Compound, System, Theory, Remark, ΔH_rxn at 298 K [kJ mol⁻¹]
gas-phase reaction Sc(Me-amd)3 → Sc(Me-amd)2 + Me-amd, "Me-amd: N,N'-dimethylacetamidinate", r2SCAN+rVV10//PBE0-D3(BJ), not checked against measurements, 430.7